Calculated properties

1. Pd<sub>9</sub>CuBi<sub>2</sub> (No. 123), neutral He at an interstitial site (He<sub>i</sub>), 24-atom host supercell: DFT (r2SCAN) DOS near E<sub>F</sub> (about ±0.4 eV) 0.528 states/eV per atom
2. Sc<sub>2</sub>IrAg (No. 225), neutral vacant Sc site (VSc), 32-atom host supercell: DFT (r2SCAN) DOS near E<sub>F</sub> (about ±0.4 eV) 0.575 states/eV per atom
3. Mg<sub>13</sub>Ag<sub>2</sub> (No. 2), Li-on-Ag substitution (LiAg), 1 out of 6: mBEEF (remark: doubtful) DOS near E<sub>F</sub> (about ±0.4 eV) 0.335 states/eV per atom
4. TaMo<sub>2</sub>S<sub>6</sub>, neutral vacant Mo site (VMo) (site 1 of 2) in a sheet, 27-atom host supercell: HISS DOS near E<sub>F</sub> (about ±0.4 eV) 0.323 states/eV per atom
5. D011 NiAl<sub>3</sub>: r2SCAN+rVV10 DOS near E<sub>F</sub> (about ±0.4 eV) 0.266 states/eV per atom
6. MoIr<sub>2</sub>Co (No. 63), neutral Co on the Ir site (CoIr), 32-atom host supercell: DFT-PBEsol DOS near E<sub>F</sub> (about ±0.4 eV) 0.836 states/eV per atom, degree of spin polarisation around E<sub>F</sub> 1.38 %, total spin magnetic moment of the cell 1.608 Bohr magnetons, highest spin magnetic moment among all atomic sites 0.811 Bohr magnetons
7. Au<sub>6</sub>AgSn (No. 187), neutral H at an interstitial site (H<sub>i</sub>), 24-atom host supercell: hybrid DFT (HSE06) DOS near E<sub>F</sub> (about ±0.4 eV) 0.235 states/eV per atom
8. TiV (No. 129), Hf-on-Ti substitution (Hf<sub>Ti</sub>), 1 out of 16: HSE03 DOS near E<sub>F</sub> (about ±0.4 eV) 1.087 states/eV per atom
9. ordered Ga<sub>0.5</sub>Al<sub>0.5</sub>Sb (No. 21), Te-on-Sb substitution (TeSb), doped with 16.7% tellurium: hybrid DFT (HSE06) DOS near E<sub>F</sub> (about ±0.4 eV) 0.310 states/eV per atom
10. Hf<sub>2</sub>TaC<sub>2</sub>N (No. 156): HSE12s DOS near E<sub>F</sub> (about ±0.4 eV) 0.228 states/eV per atom
11. SrPdAuSn2 (Cmme), Bi substituting for Sn (4-fold site), 1 in 12: DFT (r2SCAN) DOS near E<sub>F</sub> (about ±0.4 eV) 0.414 states/eV per atom
12. β1-Cu3Al, Bi incorporated on the Al sublattice, substituted fraction x = 1/8: DFT (LDA) DOS near E<sub>F</sub> (about ±0.4 eV) 0.275 states/eV per atom
13. Hf6C5 (R-3m), neutral Hf vacancy (site 3 of 3), 33-atom cell: HSE12s DOS near E<sub>F</sub> (about ±0.4 eV) 0.277 states/eV per atom
14. ScFe<sub>2</sub>SnO<sub>6</sub> (No. 146), neutral Fe on the Sc site (FeSc), 40-atom host supercell: hybrid DFT (HSE06) DOS near E<sub>F</sub> (about ±0.4 eV) 0.121 states/eV per atom, degree of spin polarisation around E<sub>F</sub> 62.02 %, total spin magnetic moment of the cell 3 Bohr magnetons, highest spin magnetic moment among all atomic sites 4.123 Bohr magnetons
15. TiTaSn4 (I4/mcm), Bi substituting for Ta, 1 in 4: DFT (r2SCAN) DOS near E<sub>F</sub> (about ±0.4 eV) 0.580 states/eV per atom
16. MgAgZn<sub>2</sub> (No. 139), Ga-on-Zn substitution (GaZn), 1 out of 16: hybrid DFT (HSE06) DOS near E<sub>F</sub> (about ±0.4 eV) 0.249 states/eV per atom